First-principles data

| formula | space group | method | remark | formation energy [eV per atom] |
|---|---|---|---|---|
| NaRbS2Zn | C2/c, monoclinic | SOGGA | - | -0.97 |
| Ba2Bi2Sn | P4/mbm, tetragonal | r2SCAN+SOC | doubtful: it includes the strain energy of another functional's geometry | -0.81 |